| crystal | symmetry | functional | calculated band gap [eV] |
|---|---|---|---|
| Lu2Te3 | Fddd | hybrid DFT (HSE06) | 1.10 |
| Sr2AgAl4Si3 | P-4m2 | DFT (r2SCAN) | 0.00 |
| IrFeSr2O6 | No. 14 | hybrid DFT (HSE06) | 0.00 |
| Tl3Zn2CrF9 | C2/m | r2SCAN+U | 1.51 |
| GaNaS3 | No. 4 | hybrid DFT (HSE06) | 2.95 |
| ScUSe4 | P2/m | hybrid DFT (HSE06) | 1.58 |
| SnBa3Sb2O9 | No. 164 | hybrid DFT (HSE06) | 0.00 |
| Hf2RuB2 | P4/mbm | DFT (r2SCAN) | 0.00 |
| La3NaGeS7 | No. 173 | hybrid DFT (HSE06) | 2.95 |
| TiGeSe6 | C2/m | hybrid DFT (HSE06) | 0.92 |
| Cr2HfS4 | C2/m | hybrid DFT (HSE06) | 0.00 |
| Ti3AgBa4O12 | No. 229 | DFT (r2SCAN) | 0.00 |
| SnK2Cl4F2 | No. 12 | hybrid DFT (HSE06) | 4.69 |
| Sc3SI4Br3 | No. 156 | hybrid DFT (HSE06) | 2.69 |
| CuSbTe | No. 62 | hybrid DFT (HSE06) | 0.33 |
| HfTeSe4 | No. 12 | hybrid DFT (HSE06) | 1.02 |
| ReAgTlCl6 | No. 163 | hybrid DFT (HSE06) | 2.60 |
| BiPd9La2 | No. 123 | DFT (r2SCAN) | 0.00 |
| Zr2CsBr9 | No. 13 | r2SCAN+rVV10 | 2.97 |
| EuIrIn4 | Cmcm | DFT (r2SCAN) | 0.00 |
| ScBiSe2 | No. 166 | r2SCAN+rVV10 | 0.00 |
| C11H12Cl2N2OS2 | P-1 | r2SCAN+rVV10 | 3.10 |
| Ni2Fe3NbP6O24 | No. 146 | hybrid DFT (HSE06) | 4.05 |
| KMnScS3 | Cmcm | DFT (r2SCAN) | 1.73 |